Computed values

Compound	Symmetry	System	Functional	Calculated band gap [eV]	expt.
tetragonal CoIrAgAl3	I4/mmm, No. 139	-	GGA-PBEsol	0.00	-
tetragonal Fe2PtNiN	P4/mmm, No. 123	-	HSE06	0.00	-
tetragonal SnGe2Si13	P-42m, No. 111	-	B1WC	0.95	-
orthorhombic Co2Pt2Ni	Imm2, No. 44	-1.5% (001) biaxial strain	r²SCAN	0.00	-
MnV2B4	Immm	-	HSE06	0.00	-
PbBr4	C2/c	at 8 GPa	GW (G₀W₀@HSE06)	2.31	-
tetragonal OsO4 (osmium tetroxide)	I-42m, No. 121	under 1 GPa	r2SCAN+D3(BJ)	3.25	-
tetragonal Cd4SSe2Te	P-4m2, No. 115	ε_[001] = +0.5%, uniaxial	r²SCAN	0.92	-
monoclinic Nb2Te9	C2/c, No. 15	with the lattice vectors of V2Te9	r2SCAN+D3(BJ)	0.25	-
cubic scandium dodecaboride	-	under 6 GPa	BEEF-vdW	0.00	ScB12 (phase not stated) at ambient pressure: band gap = 0 eV (a metal, no gap)
monoclinic BaAs2O6	C2/c, No. 15	ε_[001] = +1.5%, uniaxial	HSE06	4.93	-
monoclinic Nb2InO6	C2/m, No. 12	under 16 GPa	PBEsol+DMFT	0.00	-
trigonal ScAgSe2	P-3m1, No. 164	+1.5% (10-10) biaxial strain	HSE12	1.79	-
tetragonal TaPd	P4/nmm, No. 129	-	PBEsol+DMFT	0.00	-
orthorhombic CIN	Pmmn, No. 59	-	DD-r2SCANH	7.10	-
rhombohedral Ba3SiS4O	R3m, No. 160	under 1 GPa	DD-PBE0	4.50	-
orthorhombic NbWRu2Rh2	Imm2, No. 44	-	GGA-PBEsol	0.00	-
monoclinic AgNCO	Pm, No. 6	-	HSE06	2.95	-
orthorhombic KPbBr3 (potassium lead tribromide)	Pnma, No. 62	-	SCAN	3.61	-
ScGe2SbTe5	P3m1	at 1 GPa	HSE06	0.60	-
tetragonal CoTeO	P4/nmm, No. 129	-	LDA	0.00	-
cubic Cs2KMoF6	Fm-3m, No. 225	-	r2SCAN+rVV10	3.01	-
monoclinic CsCuAs	C2/m, No. 12	(100) in-plane biaxial strain of -1.5%, no out-of-plane cell relaxation	HSE12s	0.00	-
Pb3CdSe4	Amm2	on the lattice of Pb3CdS4	HSE06	0.39	-